La2In3Al (Fmmm) by r²SCAN -> distance between the nearest indium and aluminum atoms 2.73 angstrom, distance between the nearest lanthanum and indium atoms 3.43 angstrom
Sr2MgAg3Sb4 (P-4m2) by r2SCAN+rVV10 -> distance between the nearest silver and antimony atoms 2.68 angstrom, distance between the nearest magnesium and antimony atoms 2.88 angstrom, distance between the nearest strontium and silver atoms 3.56 angstrom
Nd2RuOsP2O2 (P-4m2) by r²SCAN -> distance between the nearest neodymium and oxygen atoms 2.33 angstrom, distance between the nearest osmium and phosphorus atoms 2.33 angstrom, distance between the nearest ruthenium and phosphorus atoms 2.33 angstrom
Ag2PdCr2S6 (C2/m) by r²SCAN -> distance between the nearest silver and sulfur atoms 2.37 angstrom, distance between the nearest chromium and sulfur atoms 2.38 angstrom, distance between the nearest palladium and sulfur atoms 2.38 angstrom